crystal, symmetry, case, expt., theory, remark, result
AgSnBi, F-43m, "neutral Sn interstitial, 24-atom cell, from the pure elements", -, GGA-PBEsol, -, energy of formation 1.09 eV
Sn3AuSb, P1, "neutral tin self-interstitial, 30-atom cell, from the pure elements", -, GGA-PBEsol, -, energy of formation 1.31 eV
CrPd3Au2, P2/m, "Ag substituting for Pd (next to 6 Au, 2 Cr and 4 Pd), 1 in 12", -, GGA-PBEsol, -, unit-cell parameter a 3.955 Å; b lattice parameter 3.873 Å; unit-cell edge length c 6.294 Å; average distance from the dopant site to its 12 nearest neighbors 2.812 Å; change in cell volume per atom 0.691 %
Ga3InP2As2, P3m1, "neutral phosphorus antisite on the arsenic site (next to 4 Ga), 32-atom cell", -, r²SCAN, -, average outward breathing displacement of the defect's nearest neighbours -0.056 Å; largest host-atom relaxation distance 0.075 Å
Zn2SnSb2, I4cm, -, -, GGA-PBEsol, -, heat of formation 0.05 eV atom⁻¹
NaCl-type SnSe, -, "(1 1 0) face, 12.6 Å film", bulk SnSe (Pnma): smallest direct gap = 1.3 eV, HSE03, -, computed minimum vertical band gap 0.633 eV
Al2S3, I4_1md, "neutral vacancy on the sulfur sublattice (2-fold site), 40-atom cell", "undoped Al2S3 (α, P61): band gap = 4.1 eV (300 K)", TASK, -, computed largest gap near EF 4.138 eV; computed highest occupied to lowest unoccupied eigenvalue gap 4.138 eV
Sn2Ni4Ca, I4/mcm, -, -, HSE03, -, mean density of states in a window of roughly ±0.4 eV centred on EF 0.422 states/eV per atom
Y2MgTe4, C2/m, -, -, SCAN+rVV10, doubtful, electron band mass 0.48 m_e
NiCo3Yb2Si4, C222, -, -, GGA-PBEsol, -, mass density 8.175 g/cm^3; mean nearest-neighbour (NN) spacing 2.382 Å; unit-cell parameter a 5.385 Å; b lattice parameter 9.724 Å; unit-cell edge length c 5.383 Å; average distance d_avg from Ni to the 4 nearest atoms 2.268 Å
ZnCu3Ni4, I4/mmm, "(1 0 0) face, 7.9 Å film", -, PET-OMat-S (machine-learned potential), -, E_surf 1.74 J m⁻²
L12 Rh3Zr, -, "hafnium substituting for zirconium, 1 in 8", -, GGA-PBEsol, -, substitution energy E_sub -0.17 eV
Co2Rh, P4/nmm, -, -, LDA, doubtful: it includes the strain energy of another functional's geometry, heat of formation 0.09 eV atom⁻¹
Ga6P4AsSb, Pm, "tellurium substituting for arsenic, 1 in 4", -, r²SCAN, -, unit-cell parameter a 6.875 Å; b lattice parameter 3.996 Å; unit-cell edge length c 9.758 Å; average distance from the dopant site to its 4 nearest neighbors 2.668 Å; change in cell volume per atom 1.622 %
PbCdK2O4, P2/m, -, -, MACE-MPA-0 (machine-learned potential), -, GH 32.78 GPa; Young's modulus E in the Hill approximation 84.96 GPa; Poisson's ratio from the Hill-averaged bulk and shear moduli 0.296; longitudinal acoustic velocity (polycrystalline average) 4.371 km/s; polycrystalline shear wave velocity 2.353 km/s; Debye temperature derived from elastic moduli 309.1 K
stannite-type ZnCu2SiTe4, -, -, -, LDA, -, computed highest occupied to lowest unoccupied eigenvalue gap 0.118 eV